Simulation summary

DFT-HSE06 predicts that interstitial Cu in alpha-quartz SiO2 (total spin moment of 1 μB in the +2 charge state and 0 μB in the +1 charge state, with a metastable structure in the +1 charge state) (remark: such barriers missed their lab check, and real ones can be far lower) has a classical hole capture barrier at charge +1 from the configuration coordinate diagram of 0.01 eV and a Marcus-theory energy barrier to hole capture, initial charge +1 of 0.01 eV. RPBE + defect scattering theory predicts that interstitial S in Ru [P63/mmc] has an orientationally averaged specific residual resistivity (dilute limit) of 8.04 μΩ cm per at.%. DFT (LDA) predicts that a parallel bilayer of GaS on H-MoTe2 sliding from AbA BccB to AbA CaaC stacking (sites lettered from the bottom, anions in capitals, strained to a common lattice) (remark: not checked against measurements; the LDA lacks long-range dispersion) has an interlayer binding energy (in AbA BccB stacking) of 11.08 meV/Å². DFT-PBEsol predicts that the band of the antisymmetric N-H stretch of weakly hydrogen-bonded NH2 bonded to Al (6 modes per cell) on AlN(10-10), with one NH2 on each top Al and one H on each top N (0.9 nm² cell) has an average length of the stretching bonds of 1.024 angstrom. HSE06 on r2SCAN+rVV10 geometries gives a free-standing (110) film of 6 cation layers cut from tetragonal (P42/nmc) ZrO2 (indexed on a 3.6 × 3.6 × 5.2 Å cell, with 1 NH3 taken up on each face per 26 Å² cell) (remark: not checked against measurements; it may have no barrier to the lower form; sensitive to the arrangement of H; only metastable; the k-mesh can miss a band edge) an E_vac − E_VBM at the surface with the higher E_vac of 6.94 eV, an ionization energy (IE) on the side with the lower vacuum energy of 6.87 eV, a χ (face with higher E_vac) of 1.70 eV, an electron affinity (E_vac − E_C), lower-E_vac surface of 1.64 eV and a theoretical E_gap (counting any surface states) of 5.24 eV. RPBE//rev-vdW-DF2 predicts that the elementary step SiClI3* + * → SiClI2* + I* on NbSi2(10-12) with Si termination (remark: not checked against measurements) has a ΔE_rxn (species adsorbed separately) of -1.35 eV. HSE06 (relaxed in HSE06) predicts that interstitial Cl in amorphous In-Zn-O with an In/Zn atomic ratio of 1/2 (at a site where it rests at charge -1 as a chloride ion, with Cl bonded to Zn at 2.60 Å, In at 2.64 Å, Zn at 2.69 Å, Zn at 2.77 Å, Fermi level at the conduction band minimum, against ½Cl2) (remark: a learned potential made the glass; not checked against measurements; one site in one model) has a formation energy of the defect in the -1 charge state of -0.58 eV. optB88-vdW//r2SCAN+rVV10 gives the reaction [C2H2N3]* + MoO2Cl2 → Cl* + [C2H2N3]MoO2Cl at a full inhibitor layer of 1,2,4-triazole (bound by triazole + NH2* → C2H2N3* + NH3; 3.4 per nm²) on non-crystalline Si3N4 with 4.3 surface NH2 and 4.3 surface NH per square nanometer (1.16 nm² supercell) (remark: not checked against measurements; its edge-sharing tetrahedra may be unusually reactive; one patch of a glass that a learned potential made; the slab has a lower form) a reaction energy with the products still adsorbed, referenced to the separated reactants of -0.66 eV and a reaction energy to the fully separated products, referenced to the separated reactants of 0.47 eV. HSE06 on r2SCAN+rVV10 geometries predicts that wurtzite GaN with Sc on 41.7% of the cation sites ((0001) film at +3% biaxial strain, one quasi-random Ga28Sc20N48 cell, lowest unconstrained path found for polarization reversal in 48 formula units) has a theoretical E_gap (at the transition state) of 2.99 eV. DFT-HSE06 gives a vacancy of Al next to interstitial H in alpha-Al2O3 [R-3c] (charge 0, spin 1, about C1 symmetry, nucleus: O with 3 Al at 1.87 to 1.99 Å, with the most spin) (remark: the ground state is unsure) an oxygen-17 hyperfine interaction tensor eigenvalue closest to zero of 35.6 MHz, a ¹⁷O HFC principal value A_ii (second largest in magnitude) of 35.7 MHz, a largest-magnitude principal value of the ¹⁷O hyperfine tensor of -151 MHz and a core correction A_1c to the ¹⁷O Fermi-contact hyperfine coupling of 52.0 MHz. DFT-r2SCAN predicts that the Ga vacancy at the threading screw dislocation (TSD) with b = c in GaN [P63mc] (Burgers vector b = [0001], ξ ∥ [0001], most stable core structure found, defect spacing of 10.4 Å along the dislocation line) has a distance from the dislocation core center to the most stable site, q = +1 of 1.2 angstrom and an excess Voronoi volume of its most stable site in the clean dislocation core, for charge state +1 of 7.6 %. LAK on r2SCAN geometries gives an O atom (bonded to 2 In and 1 Ga; to 2 In, 1 Ga and 1 Zn without the defect; 3.46 Å from the defect) at interstitial H (charge -1; as a hydroxyl; nearest metals Zn at 2.3 Å, Ga at 2.3 Å, In at 2.6 Å, Ga at 2.7 Å and Ga at 3.2 Å) in non-crystalline InGaZnO4 (remark: such values missed their lab check; a learned potential made the glass; it may ionize in a larger cell; metals trap two of the electrons, and in HSE06 such forms are almost never as stable as charge +1; includes a lasting rearrangement of the glass) a nuclear quadrupole coupling constant C_Q of ¹⁷O of 4.26 MHz.